- clean Ta-terminated θ-TaN(0001) surface with an adsorbed W_6 cluster, lowest-energy structure found, unreacted with the surface: r2SCAN+rVV10 (remark: this method missed its lab check; a larger cell may hold a lower, longer shape; the program warned about an electronic state; the slab's magnetism may be an artefact) Eb/n relative to isolated adatoms (positive = attractive) 0.70 eV, adatom detachment energy (one atom, final state an isolated adatom) 0.96 eV, excess energy per atom relative to the bulk metal 1.17 eV, mean adsorption energy per atom relative to free atoms (positive = exothermic) 7.18 eV, fragmentation energy into adsorbed clusters of 4 and 2 atoms 0.56 eV, fragmentation energy into adsorbed clusters of 3 and 3 atoms 1.17 eV
- Bi at the Σ7 (321)[-111] symmetric tilt grain boundary in fcc Al, one solute atom per 1.19 nm²: r2SCAN meta-GGA (remark: only its sign was checked against measurements) Rice-Wang strengthening energy per solute atom (positive = strengthening, negative = embrittling), solute left at its as-cleaved site -0.84 eV, ΔW_sep per unit area, no solute redistribution after cleavage -0.11 J/m²
- amorphous indium gallium oxide with an atomic In:Ga ratio of 1:2, In atom (neighbours O at 2.09, 2.17, 2.17, 2.19 and 2.26 Å; nearest metal Ga at 3.04 Å; 2.43 Å from the defect) at an O vacancy (charge +1; the missing O was bonded to 2 In and 1 Ga; nearest metals Ga at 1.9 Å, In at 2.1 Å, In at 2.4 Å, Ga at 3.0 Å and Ga at 3.4 Å): LAK on r2SCAN geometries (remark: not checked against measurements; a learned potential made the glass; the isotropic part lacks core polarization; this form is never the stable one in HSE06) ¹¹⁵In isotropic hyperfine coupling constant 29.3 MHz, smallest-magnitude principal value of the ¹¹⁵In hyperfine tensor 27.0 MHz, ¹¹⁵In hyperfine coupling tensor principal component (intermediate in magnitude) 28.7 MHz, principal value of A(¹¹⁵In) with the largest magnitude 32.0 MHz
- Si0.5Ge0.5(100)-2×1 surface with one chlorine atom bonded to each end of every dimer, SiH4 adsorbed, A = 1.22 nm² per cell: r2SCAN+rVV10 (remark: not checked against measurements; one random arrangement of the alloy) adsorption energy for molecular (undissociated) adsorption, negative if favourable -0.14 eV